Calculated properties

FrAg$_2$AuS$_2$ in No. 12
functional: r2SCAN+rVV10
Au–S nearest-neighbor distance: 2.33 angstrom
Ag–S nearest-neighbor distance: 2.39 angstrom
Fr–S nearest-neighbor distance: 3.66 angstrom

K$_4$HF$_3$ in No. 221
functional: DFT-r2SCAN
average K Bader charge: 0.85 e
average H Bader charge: -0.75 e
average F Bader charge: -0.88 e

SrPtCuAl5 in Imm2
functional: DFT-r2SCAN
worst-axis ρ$_{0λ}$: 19.8 ×10⁻¹⁶ Ω m²

CoGe$_2$F$_6$ in No. 15
functional: r2SCAN+U shifted to the HSE06 gap
lowest photon energy with direct absorption coefficient α$_{dir}$ ≥ 1 μm⁻¹: 5.19 eV
calculated optical absorption onset relative to E$_g$: 0.16 eV
lowest photon energy with direct absorption coefficient α$_{dir}$ ≥ 10 μm⁻¹: 5.90 eV
coefficient of direct absorption for 589 nm light: 0.00 per μm
ideal PCE at 0.5 μm absorber thickness (direct transitions only): 0.0 %

Ba$_2$CuAuN in No. 123
functional: r2SCAN+rVV10
interband imaginary permittivity ε″ at 3 eV: 5.4
interband imaginary permittivity ε″ at 5 eV: 5.4

C10H16ClNO in P21
functional: r2SCAN+rVV10
mean atoms-in-molecules (AIM) basin volume for C: 10.2 Å3
mean atoms-in-molecules (AIM) basin volume for H: 5.8 Å3
mean atoms-in-molecules (AIM) basin volume for O: 15.1 Å3
mean atoms-in-molecules (AIM) basin volume for N: 10.2 Å3
mean atoms-in-molecules (AIM) basin volume for Cl: 34.8 Å3

SrPt$_2$Sb$_2$ in No. 12
functional: DFT-r2SCAN
formation energy from the elements: -0.8 eV per atom

Na$_6$CrP$_4$ in No. 186
functional: DFT-r2SCAN
principal EFG component V$_{zz}$ at the Cr site: -0.082 ×10²¹ V/m²
EFG asymmetry (Cr): 0.00
magnitude of C$_Q$(Cr): 0.299 MHz
maximum chromium nuclear quadrupole resonance (NQR) frequency: 0.149 MHz